When the gas-phase electron-impact dissociative ionization e + La(NH$_2$)$_2$ → La(NH$_2$)⁺ + NH$_2$ + 2e is calculated with B2GP-PLYP-D3(BJ)//ωB97X-D3(BJ) (remark: not checked against measurements), the thermochemical threshold energy at 0 K is 9.17 eV. When dissociative electron attachment to gas-phase RuI(CO)$_4$ yielding I⁻ and Ru(CO)$_4$ is calculated with B2GP-PLYP-D3(BJ)//ωB97X-D3(BJ) (remark: not checked against measurements), the thermochemical threshold energy at 0 K is -1.08 eV. We ran r2SCAN-D4//ωB97X-D3(BJ) on the formation of the OH⁺/Cl⁻ ion pair in electron collisions with free HOCl molecules (remark: not checked against measurements) and found that its thermochemical threshold energy at 0 K is 11.71 eV. We ran B2GP-PLYP-D3(BJ)//ωB97X-D3(BJ) on the gas-phase dissociative ionization e⁻ + CH3CHFCH3 → iPr⁺ + F + 2 e⁻ (parent molecule: 2-fluoropropane) (remark: this method's mean absolute error is over its lab check's limit) and found that its thermochemical threshold energy at 0 K is 12.14 eV. We ran B2GP-PLYP-D3(BJ)//ωB97X-D3(BJ) on H⁺ fragment ion production via e⁻ + BH$_3$ → BH$_2$ + H⁺ + 2e⁻ in the gas phase (remark: not checked against measurements) and found that its thermochemical threshold energy at 0 K is 17.98 eV. We ran ωB97M-V//ωB97X-D3(BJ) on the gas-phase ion-pair formation e⁻ + dmamp → (CH3)2NCH2C(O)CH3⁺ + CH3⁻ + e⁻ (parent molecule: 1-dimethylamino-2-methyl-2-propoxyl radical) (remark: not checked against measurements) and found that its thermochemical threshold energy at 0 K is 7.76 eV. When the gas-phase dissociative ionization e⁻ + SiCl3(OiPr) → SiCl2(OiPr)⁺ + Cl + 2 e⁻ is calculated with ωB97M-V//ωB97X-D3(BJ) (remark: not checked against measurements), the thermochemical threshold energy at 0 K is 11.84 eV. We ran ωB97M-V//ωB97X-D3(BJ) on the gas-phase dissociative ionization e⁻ + PdCpF → PdF + Cp⁺ + 2 e⁻ (remark: not checked against measurements; a ground state's spin is unsure) and found that its thermochemical threshold energy at 0 K is 10.37 eV. When the gas-phase ion-pair formation e⁻ + GeCl2(NHMe2) → GeCl2⁻ + HNMe2⁺ + e⁻ is calculated with B2GP-PLYP-D3(BJ)//ωB97X-D3(BJ) (remark: not checked against measurements), the thermochemical threshold energy at 0 K is 7.96 eV. When the gas-phase dissociative ionization e⁻ + MoMeF2 → MoMeF⁺ + F + 2 e⁻ is calculated with CCSD(T)//ωB97X-D3(BJ) (remark: not checked against measurements), the thermochemical threshold energy at 0 K is 13.55 eV. We ran CCSD(T)//ωB97X-D3(BJ) on the formation of the ZrCl$_2$Br⁺/Cl⁻ ion pair in electron collisions with free ZrCl$_3$Br molecules (remark: not checked against measurements) and found that its thermochemical threshold energy at 0 K is 9.17 eV. We ran B2GP-PLYP-D3(BJ)//ωB97X-D3(BJ) on the gas-phase dissociative electron attachment e⁻ + SiCl2(SMe2) → SiCl2⁻ + Me2S (remark: not checked against measurements) and found that its thermochemical threshold energy at 0 K is -0.38 eV. When the gas-phase ion-pair formation e⁻ + WOF4(AsH3) → WF4(AsH3)⁺ + O⁻ + e⁻ is calculated with r2SCAN-D4//ωB97X-D3(BJ) (remark: not checked against measurements), the thermochemical threshold energy at 0 K is 13.51 eV. When the CF$_3$C(O)CF$_2$⁺ + F + 2e⁻ channel in electron ionization of gaseous (CF$_3$)$_2$CO (parent molecule: hexafluoroacetone) is calculated with CCSD(T)//ωB97X-D3(BJ), the thermochemical threshold energy at 0 K is 14.29 eV. We ran PBE0-D3(BJ)//ωB97X-D3(BJ) on the gas-phase DEA reaction RuOCl$_4$ + e⁻ → RuOCl$_3$⁻ + Cl (remark: not checked against measurements) and found that its thermochemical threshold energy at 0 K is -2.22 eV. We ran ωB97M-V//ωB97X-D3(BJ) on the gas-phase dissociative ionization e⁻ + MoSCl → MoCl⁺ + S + 2 e⁻ (remark: not checked against measurements; unsure, as CCSD(T) disagrees) and found that its thermochemical threshold energy at 0 K is 12.24 eV. We ran B2GP-PLYP-D3(BJ)//ωB97X-D3(BJ) on the gas-phase dissociative ionization e⁻ + ZnMe2(NHMe2) → ZnMe(NHMe2) + CH3⁺ + 2 e⁻ (remark: not checked against measurements) and found that its thermochemical threshold energy at 0 K is 12.88 eV. We ran B2GP-PLYP-D3(BJ)//ωB97X-D3(BJ) on the gas-phase dissociative electron attachment e⁻ + LaMe → La⁻ + CH3 (remark: not checked against measurements; an atom's spin-orbit lowering may be too small) and found that its thermochemical threshold energy at 0 K is 2.37 eV. We ran PBE0-D3(BJ)//ωB97X-D3(BJ) on the Ga(OH)$_2$⁺ + Cl + 2e⁻ channel in electron ionization of gaseous GaCl(OH)$_2$ (remark: not checked against measurements) and found that its thermochemical threshold energy at 0 K is 12.02 eV. We ran B2GP-PLYP-D3(BJ)//ωB97X-D3(BJ) on the gas-phase DEA reaction WFCl$_2$ + e⁻ → WFCl⁻ + Cl (remark: not checked against measurements; a ground state's spin is unsure) and found that its thermochemical threshold energy at 0 K is 2.65 eV. We ran ωB97M-V//ωB97X-D3(BJ) on the gas-phase ion-pair formation e⁻ + SiMe2(OMe) → SiMe(OMe)⁺ + CH3⁻ + e⁻ (remark: not checked against measurements) and found that its thermochemical threshold energy at 0 K is 9.95 eV. When dissociative electron attachment to gas-phase CH$_2$FCH$_2$ yielding H⁻ and CH$_2$FCH (parent molecule: 2-fluoroethyl radical) is calculated with r2SCAN-D4//ωB97X-D3(BJ) (remark: not checked against measurements; a ground state's spin is unsure), the thermochemical threshold energy at 0 K is 3.83 eV. When the gas-phase dissociative ionization e⁻ + SnMeEt → SnMe⁺ + C2H5 + 2 e⁻ is calculated with B2GP-PLYP-D3(BJ)//ωB97X-D3(BJ) (remark: not checked against measurements), the thermochemical threshold energy at 0 K is 8.87 eV. When the gas-phase dissociative electron attachment e⁻ + MoCp2(OMe) → MoCp2⁻ + OCH3 is calculated with B2GP-PLYP-D3(BJ)//ωB97X-D3(BJ) (remark: not checked against measurements), the thermochemical threshold energy at 0 K is 2.07 eV. We ran ωB97M-V//ωB97X-D3(BJ) on the gas-phase ion-pair formation e⁻ + Ni(iPr-amd) → Ni⁻ + iPr-amd⁺ (rearranged) + e⁻ (iPr-amd: N,N'-diisopropylacetamidinato) (remark: not checked against measurements) and found that its thermochemical threshold energy at 0 K is 7.75 eV. When the gas-phase electron-impact dissociative ionization Rh(CO)$_4$ + e⁻ → CO⁺ + Rh(CO)$_3$ + 2e⁻ is calculated with PBE0-D3(BJ)//ωB97X-D3(BJ) (remark: not checked against measurements), the thermochemical threshold energy at 0 K is 15.03 eV. We ran PBE0-D3(BJ)//ωB97X-D3(BJ) on the gas-phase dissociative ionization e⁻ + IrCp(CO)(SMe2) → Ir(CO)(SMe2)⁺ + Cp + 2 e⁻ (remark: not checked against measurements; a ground state's spin is unsure) and found that its thermochemical threshold energy at 0 K is 10.88 eV. When CuCl(g) + e⁻ → Cu(g) + Cl⁻(g) is calculated with CCSD(T)//ωB97X-D3(BJ) (remark: not checked against measurements), the thermochemical threshold energy at 0 K is 0.22 eV. We ran ωB97M-V//ωB97X-D3(BJ) on the DEA reaction of an isolated Si(NiPr$_2$) molecule yielding Si⁻ and neutral NiPr$_2$ (remark: not checked against measurements) and found that its thermochemical threshold energy at 0 K is 2.60 eV. When the gas-phase dissociative electron attachment e⁻ + Mo(MeCp)2 → Mo(MeCp)⁻ + MeCp is calculated with r2SCAN-D4//ωB97X-D3(BJ) (remark: not checked against measurements), the thermochemical threshold energy at 0 K is 4.12 eV. We ran r2SCAN-D4//ωB97X-D3(BJ) on the gas-phase dissociative ionization e⁻ + GaH3(NCMe) → GaH3 + MeCN⁺ + 2 e⁻ (NCMe: acetonitrile) (remark: not checked against measurements) and found that its thermochemical threshold energy at 0 K is 12.33 eV. We ran ωB97M-V//ωB97X-D3(BJ) on the gas-phase dissociative electron attachment e⁻ + c-C5HF7 → C5HF6⁻ (SMILES F[C]1C(F)=CC(F)(F)C1(F)F) + F (parent molecule: 1,3,3,4,4,5,5-heptafluorocyclopentene) (remark: not checked against measurements) and found that its thermochemical threshold energy at 0 K is 2.36 eV.